DFT results

DFT-LDA gives MnCr2O8 [P-3] (↑↑ spin arrangement) a magnetic moment of 0.27 Bohr magnetons per atom.

v2-sregTM predicts that Pb2MnTe4 [R-3m] has a magnetic moment of 0.51 Bohr magnetons per atom.